Calculated properties

methylated amorphous SiO2 (a model of SiOCH), with 2.8 Si-CH3 and 1.4 OH per nm², reaction O-H* + Ru(acac)2(CO)2 → O-Ru(acac)(CO)2* + Hacac (Ru(acac)2(CO)2 = bis(acetylacetonato)dicarbonylruthenium) at a full inhibitor layer of acetic acid (bound by AcOH + OH* → C2H3O2* + H2O; 0.7 per nm²), 1.45 nm² cell
functional: optB88-vdW//r²SCAN+rVV10
remark: not checked against measurements; from a constrained structure, not a true saddle; one patch of a glass that a learned potential made; the slab may have a lower form; the top may be a constrained point on the way into the layer
TS energy relative to separated reactants: 0.76 eV
increase in TS energy caused by the inhibitor, relative to the uninhibited surface, each at its best site: 0.79 eV

amorphous HfO$_{2}$ (6.7 OH/nm²) after the reaction O-H* + Ru(PhEt)(Et-chd) → O-Ru(PhEt)(Et-chd·H)*, reaction Ru(PhEt)(Et-chd·H)* + H2 → RuH(PhEt)(Et-chd·H)* + H* (with that H on an atom that held the fragment), 1.19 nm² surface unit cell
functional: rev-vdW-DF2//r²SCAN+rVV10
remark: not checked against measurements; a lower path may exist; one patch of a glass that a learned potential made; the precursor's own reaction is doubtful
energy barrier with respect to the adsorbed state: 1.36 eV
TS energy relative to separated reactants: 1.21 eV